Simulation summary

DD-RSH-CAM predicts that WScLaO6 (P312) (fixed LaAlWO6 cell) has a calculated band gap of 5.8 eV.
DFT-HSE06 predicts that NbGeO4 (Cmmm) (biaxially strained by +2% in the (001) plane, cell otherwise fixed) has a calculated band gap of 0.0 eV.